formula & symmetry & system & method & cell volume per atom [Å³ per atom] \\
\hline
PdSeS & P2$_1$/c & - & rev-vdW-DF2 & 20.2 \\
HZO & Pc & under biaxial strain of -0.5% in the (010) plane & SevenNet-l3i5 (machine-learned potential) & 11.9 \\